DFT results

formula & symmetry & functional & remark & compression modulus [GPa] \\
\hline
tetragonal RhCo$_{2}$Ni & P4mm & PBEsol & - & 241 \\
cubic ordered MgSe$_{0.75}$S$_{0.25}$ & P$\bar{4}$3m & HSE06 & doubtful: the differences between the cells may be largely numerical noise or rounding & 48 \\